First-principles data

With HLE17, we obtain for a sheet of ZrSeHI (remark: doubtful) an electron affinity χ of 4.0 eV.
With r²SCAN+D3(BJ), we obtain for a free-standing 2D crystal of GaSe (bilayer, 180° twist, Se on top of Se) an electron affinity χ of 3.7 eV.
With N12-SX, we obtain for a free-standing 2D crystal of Sc₂Se₃ (bilayer, 0° twist, Se atop Se) an electron affinity χ of 4.5 eV.
With MS0, we obtain for a free-standing 2D crystal of Mg₂Ga₂S₅ (bilayer, 180° twist, S on top of S) an electron affinity χ of 3.7 eV.
With HSE06+D3, we obtain for a sheet of Te2Se (two layers, turned 180°, Te over Se) (remark: doubtful) an electron affinity χ of 5.3 eV.
With r²SCAN+rVV10, we obtain for a sheet of BSe (two layers, turned 180°, Se over Se) an electron affinity χ of 3.0 eV.
Calculations on a free-standing 2D crystal of PbSnSe₂ with DFT-HSE06 (remark: doubtful) yield an electron affinity χ of 5.0 eV.
Calculations on a free-standing 2D crystal of NpO₂F₂ with PBEsol+U+SOC yield an electron affinity χ of 6.5 eV.
Calculations on a sheet of NbS2H (two layers, parallel, S over H) with r²SCAN+rVV10 yield an electron affinity χ of 4.3 eV.
Calculations on a sheet of SrH2S2 (two layers, turned 180°, H over S) with r²SCAN+rVV10 yield an electron affinity χ of 1.2 eV.
Calculations on a sheet of SnHgSe2 (two layers, parallel, Se over a hollow) with rVV10 (remark: doubtful) yield an electron affinity χ of 4.5 eV.
With DFT (LDA), we obtain for a free-standing 2D crystal of SnAt₂ (bilayer, 180° twist, At on top of Sn) an electron affinity χ of 4.2 eV.
Calculations on a free-standing 2D crystal of Pb₂Bi₂S₅ (bilayer, 180° twist, S on top of S) with rev-vdW-DF2 yield an electron affinity χ of 5.4 eV.
Calculations on a free-standing 2D crystal of PbZnSeTe (bilayer, 180° twist, Se on top of Te) with rVV10 (remark: doubtful) yield an electron affinity χ of 4.5 eV.
With SCAN, we obtain for a free-standing 2D crystal of Ag₂BrI (bilayer, 180° twist, I on top of Br) (remark: doubtful) an electron affinity χ of 4.8 eV.
Calculations on a free-standing 2D crystal of Te₂As₂S (parallel-stacked bilayer, Te on top of As) with HSE06+D3 yield an electron affinity χ of 3.8 eV.
With r²SCAN+D3(BJ), we obtain for a sheet of Po2Bi2S (two layers, parallel, Po over Po) an electron affinity χ of 4.3 eV.
With HSE06@PBE, we obtain for a free-standing 2D crystal of WSTe (remark: doubtful) an electron affinity χ of 2.7 eV.
Calculations on a free-standing 2D crystal of SiS₂ (two stacked monolayers, same orientation, sulfur above deeper-lying sulfur) with MS1 yield an electron affinity χ of 4.7 eV.
With rev-vdW-DF2, we obtain for a free-standing 2D crystal of Ga₂TeSe (bilayer, 180° twist, Se above a hollow site) (remark: doubtful) an electron affinity χ of 4.2 eV.
With r²SCAN+rVV10, we obtain for a sheet of GeSb2Se4 (remark: doubtful) an electron affinity χ of 5.5 eV.
Calculations on a sheet of SiP with r²SCAN+D3(BJ) yield an electron affinity χ of 4.5 eV.
With HISS, we obtain for a free-standing 2D crystal of GeP (two stacked monolayers, same orientation, phosphorus above deeper-lying phosphorus) an electron affinity χ of 4.2 eV.
With rSCAN, we obtain for a free-standing 2D crystal of SnGeTe₂ (remark: doubtful) an electron affinity χ of 4.4 eV.
Calculations on a free-standing 2D crystal of ZnSnO₃ (parallel-stacked bilayer, O on top of Zn) with HSE12s (remark: doubtful) yield an electron affinity χ of 5.7 eV.
With DFT (LDA), we obtain for a free-standing 2D crystal of Po₃Bi₂ (bilayer, 180° twist, Po above subsurface Po) (remark: doubtful) an electron affinity χ of 4.7 eV.
Calculations on a sheet of Sb2SSe2 (two layers, parallel, Se over Se) with optB88-vdW yield an electron affinity χ of 5.1 eV.
Calculations on a free-standing 2D crystal of NiO₂ (bilayer, 180° twist, O on top of O) with DFT (LDA) yield an electron affinity χ of 7.1 eV.
With r²SCAN+rVV10, we obtain for a free-standing 2D crystal of CrSCl (bilayer, 180° twist, Cl on top of Cl) (remark: doubtful) an electron affinity χ of 5.6 eV.
Calculations on a sheet of SnZnS2 with DFT-HSE06 (remark: doubtful) yield an electron affinity χ of 3.0 eV.
With PBEsol+D3, we obtain for a sheet of CdBr2 (two layers, turned 180°, Br over Br) an electron affinity χ of 4.3 eV.
Calculations on a sheet of PbAt2 (two layers, turned 180°, At over At) with HISS+SOC yield an electron affinity χ of 4.4 eV.